{"formula": "methylated a-SiO2 representing SiOCH, with surface densities of 2.8 nm⁻² for Si-CH3 and 1.4 nm⁻² for OH", "case": "reaction O-H* + SnCl4 → O-SnCl3* + HCl, slab cell with a surface area of 1.45 nm²", "xc": "ωB97M-V//r²SCAN+rVV10", "remark": "r2SCAN+rVV10 missed its lab check on barriers; one patch of a glass that a learned potential made; the slab may have a lower form", "ΔE‡ (from the adsorbed state) [eV]": 0.96, "transition-state level, with the zero of energy at the separated reactants [eV]": 0.35}
{"formula": "otherwise clean silicon(001)-2×1, strained by +1.5% in-plane", "case": "reaction PH2* → PH* + H* (decomposition of an adsorbed fragment; the group's H moves to a surface Si atom that is two bonds from its site, and its P atom bonds to a surface Si atom that is bonded to its site) at the two atoms of one dimer (Si-PH2 and Si-H), lateral cell area of 2.44 nm²", "xc": "RPBE//r²SCAN+rVV10", "remark": "r2SCAN+rVV10 missed its lab check on barriers; a bare dimer is flat rather than buckled in some state; a spin crossing wasn't calculated; on this stretched face a flat dimer may be lower", "activation energy [eV]": 1.04, "activation energy for the back reaction [eV]": 0.90}